Computed values

Within r2SCAN, the (001) surface of Sr11Mg2Si10 in C2/m (ending in Mg over Si) is found to have a work function of 3.23 eV.
Within r2SCAN, the (100) surface of SmCu4Ag in F-43m (ending in 2 Cu over Sm) is found to have a work function of 4.17 eV.
Within r2SCAN, the (100) surface of AlFeRhTi in F-43m, no. 216 (top layer half a plane of FeRh, then TiAl) is found to have a work function of 3.54 eV.
Within r2SCAN, the (110) surface of LaPd3S4 in Pm-3n, no. 223 (top layer LaS2, then Pd) is found to have a work function of 3.79 eV.
The (111) surface of P6Pd20Y3 in Fm-3m, no. 225 (top layer 3 Pd, then 3 Pd and 3 P) was studied in r2SCAN, where its work function equals 4.72 eV.
Within r2SCAN, the (101) surface of Fe2Ge2Ho in I4/mmm, no. 139 (top layer Ho, then Fe) is found to have a work function of 2.71 eV.
The (311) surface of N4SSr8 in F-43m, no. 216 (top layer half a plane of Sr, then N, 2 Sr, Sr and Sr) was studied in r2SCAN+rVV10, where its work function equals 2.33 eV.
Within r2SCAN, the (116) surface of Ga10La2Pd in I4/mmm, no. 139 (top layer Ga, then 3 Ga) is found to have a work function of 4.15 eV.
Within r2SCAN, the (10-10) surface of AlSiSr in P-6m2, no. 187 (top layer Al, then Si) is found to have a work function of 3.87 eV.
Within r2SCAN, the (111) surface of Heusler Co2GaMn in Fm-3m, no. 225 (top layer half a plane of Co, then Mn) is found to have a work function of 4.07 eV.
The (111) surface of TaH2 in Fm-3m (ending in H over Ta) was studied in r2SCAN, where its work function equals 4.02 eV.
Within r2SCAN, the (110) surface of CaNi4Sn2 in I4/mcm, no. 140 (top layer 2 Ca, then Sn) is found to have a work function of 2.60 eV.
Within r2SCAN, the (110) surface of Heusler GaRu2V (top layer GaRu2V, then GaRu2V) is found to have a work function of 4.66 eV.
Within r2SCAN, the (11-3) surface of La2CoIrO6 in P21/c (ending in O over 3 O) is found to have a work function of 4.59 eV.
The (100) surface of MoRu6Al5 in Immm (ending in MoRu6Al5 over MoRu6Al5) was studied in r2SCAN, where its work function equals 4.81 eV.
Within r2SCAN, the (10-11) surface of La7Pt3 in P63mc, no. 186 (top layer Pt, then 2 La) is found to have a work function of 2.74 eV.
Within r2SCAN, the (10-10) surface of NdCuIn in P-62m (ending in Nd over Cu) is found to have a work function of 2.99 eV.
The (11-2) surface of Ba3Mg2Sb4 in C2/m, no. 12 (top layer Mg, then Sb) was studied in r2SCAN+rVV10, where its work function equals 3.80 eV.
Within r2SCAN, the (101) surface of Ga2O4V in Imma, no. 74 (top layer half a plane of V, then Ga) is found to have a work function of 4.14 eV.
The (001) surface of Ta5B2P in I4/mcm (ending in 2 Ta over TaB2) was studied in r2SCAN, where its work function equals 4.52 eV.
The (10-12) surface of SmCuSn in P63mc (ending in Sn over Cu and 2 Sm) was studied in r2SCAN, where its work function equals 3.92 eV.
Within r2SCAN, the (001) surface of CoGa8Y2 in P4/mmm, no. 123 (top layer YGa, then 2 Ga) is found to have a work function of 3.42 eV.
Within r2SCAN, the (111) surface of Ba4Cu3Ge20 in Pm-3n (ending in Ge over 3 Ge) is found to have a work function of 4.45 eV.
The (102) surface of As2CuDy in P4/nmm, no. 129 (top layer CuAs, then Dy) was studied in r2SCAN, where its work function equals 3.97 eV.
The (10-10) surface of GaHfRh in P-62m, no. 189 (top layer half a plane of GaHfRh, then Ga) was studied in r2SCAN, where its work function equals 4.21 eV.
Within r2SCAN+rVV10, the (01-1) surface of C45H27EuO6 in P1, no. 1 (top layer H (out of H3C), then H, C, C (out of 3 C), H, HC (out of H2C) and HC) is found to have a work function of 4.24 eV.
The (10-11) surface of ZrTi2C2 in R-3m (ending in half a plane of Zr over Ti) was studied in r2SCAN, where its work function equals 2.88 eV.
Within r2SCAN, the (100) surface of B2GeIr5Mg2 in P4/mbm, no. 127 (top layer Mg, then Ir) is found to have a work function of 4.64 eV.
Within r2SCAN, the (011) surface of Y6Ru2In in Immm (ending in Y over Y2Ru) is found to have a work function of 3.05 eV.
Within r2SCAN, the (20-1) surface of Al3C3Sc4Y2 in C2/c, no. 15 (top layer Sc, then C and Y) is found to have a work function of 3.06 eV.
The (01-12) surface of C5Hf8N3 in R-3m, no. 166 (top layer Hf4C2N2, then Hf4C3N) was studied in r2SCAN, where its work function equals 2.76 eV.
Within r2SCAN+rVV10, the (001) surface of Hg3S2Se in Cc, no. 9 (top layer 3 Hg, then SeS2) is found to have a work function of 4.67 eV.